DFT results

[RPBE//rev-vdW-DF2] reaction AlH3(N(CH3)3)* → AlH2(N(CH3)3)* + H* on Al-terminated θ-CuAl2(001) precovered with 1.1 dmap per nm², 1.83 nm² cell, dmap: 1-dimethylamino-2-propoxide (remark: the surface itself rearranges): activation barrier from the adsorbed reactant = 0.59 eV, energy of the transition state relative to the gas-phase reactant = -0.22 eV